Calculated properties

Compound  Case  Functional  Remark  E_pot relative to the resting slab plus the isolated projectile [eV]
p(2×2)-reconstructed Si(100) (initially bare, buckled dimers) after an uptake of 10.2 Cl atoms nm⁻²  one impact of a neutral 25 eV Ar atom, incident along the normal, aimed at a point 0.1 Å from the highest Si atom, on a line that passes 1.85 Å from Cl 1.0 Å above the top and 0.10 Å from Si at the top, slab at 0 K, at the moment of the greatest force on the projectile  PBEsol on r2SCAN geometries  not checked against measurements; one trajectory, not a mean  14.39
clean (111)-oriented platinum surface  one impact of a neutral 6.8 eV Xe atom, θ_i = 30° from the normal, impact parameters b_1 = 0.83 Å and b_2 = 1.94 Å (both top-layer Pt), T_s = 0 K, at F_max on the projectile  DFT-r2SCAN  not checked against measurements; one trajectory, not a mean  4.03
amorphous SiO2 with 1.4 free OH per nm²  one impact of a neutral 50 eV Ar atom, incident at 75° from the normal, on a line that passes 1.57 Å from O 0.6 Å below the top and 1.87 Å from O 0.4 Å below the top, slab at 0 K, at the moment of the greatest force on the projectile  r2SCAN+rVV10 on r2SCAN geometries  not checked against measurements; one trajectory, not a mean; a learned potential made the glass  5.23
single-layer MoS2 nanosheet  one impact of a neutral 5 eV Cl atom, incident along the normal, on a line that passes 1.44 Å from S at the top and 1.89 Å from S at the top, slab at 0 K, at the moment of the greatest force on the projectile  DFT-r2SCAN  not checked against measurements; one trajectory, not a mean  3.71